DFT results

compound & symmetry & functional & formation energy [eV atom⁻¹] \\
\hline
L12 Cu3Ag & Pm-3m, cubic & DFT-HSE06 & 0.06 \\